DFT results

- the gas-phase reaction SeMeI → SeMe + I: PBE0-D3(BJ) length of the Se-I bond to the dissociating ligand before dissociation 2.504 angstrom, total Mayer-Wiberg bond order to the leaving ligand 0.99, relaxed force constant of the bond that breaks 192 N/m, q_Bader(leaving ligand) in the reactant -0.07 e, unrelaxed electronic dissociation energy 222 kJ mol⁻¹